Simulation summary

alpha-GaN, Cd-Cd pair (Cd_Ga–Cd_Ga), charge -1, spin 1/2, about Cs symmetry, nucleus: N with 2 Ga at 1.89 Å and 2 Cd at 2.19 Å, with the most spin by PBEsol on HSE06 geometries → isotropic hyperfine parameter A_iso of ¹⁴N 11.7 MHz, nitrogen-14 anisotropic hyperfine parameter (A∥ − a)/2 17.8 MHz, ¹⁴N nuclear quadrupole coupling constant 2.26 MHz, ∫(ρ↑ − ρ↓) dV over the atom's Voronoi cell 0.377 electrons
wurtzite AlN, Ca-Sc pair (Ca_Al–Sc_Al), charge 0, spin 1/2, about C1 symmetry, nucleus: N with 4 Al at 1.86 to 1.90 Å, 2.79 Å from the atom with the most spin by r2SCAN on HSE06 geometries (remark: in a test radical the isotropic part was over 25% off the all-electron value) → isotropic hyperfine parameter A_iso of ¹⁴N 4.50 MHz, nitrogen-14 anisotropic hyperfine parameter (A∥ − a)/2 3.42 MHz